GeTaTi [#139] by PET-OMat-S (machine-learned potential) -> formation energy per atom -0.46 eV/atom